| Formula | Symmetry | Case | Functional | Remark | Result |
|---|---|---|---|---|---|
| o-hafnium(IV) oxide | Pca21 | Al replacing Hf adjacent to Y replacing Hf, most favourable atomic arrangement for each defect charge | DFT-HSE06 | not checked against measurements | relaxation volume of the defect with charge 0 6.7 Å^3; rate of change of formation energy with (001) in-plane biaxial tensile strain at charge 0 -87 meV/%; strain derivative of the defect formation energy under uniaxial tension along [100], charge state 0 3 meV/% |
| ordered Hf0.5Zr0.5O2 | Pc | Ta replacing Hf adjacent to a missing O atom, polar orthorhombic phase, Hf and Zr in alternate (001) planes, charge 0, spin 1/2, on the O site with 2 Hf and 2 Zr at a mean 2.19 Å, about C1 symmetry, nucleus: Zr with 6 O at 2.07 to 2.36 Å, 3.27 Å from the atom with the most spin | DFT-HSE06 | hardly checked against measurements for such a metal; the isotropic part is numerically unsure by about 3 MHz; the isotropic part lacks core polarization | ⁹¹Zr principal hyperfine coupling constant of smallest magnitude 6.86 MHz; intermediate-magnitude principal value of the ⁹¹Zr hyperfine tensor 11.8 MHz; largest-magnitude principal value of the ⁹¹Zr hyperfine tensor 15.2 MHz |